First-principles data

rev-vdW-DF2 predicts that cyclo-CH(SiCl)CHCHCHCH_ads at the Si/Ti-terminated Ti5Si3(0001) surface (remark: the program warned about an electronic state; some starts fell apart, so it may be short-lived) has an intra-adsorbate Si–C bond length of 1.94 angstrom and a longest C–C bond in the adsorbed species of 1.56 angstrom.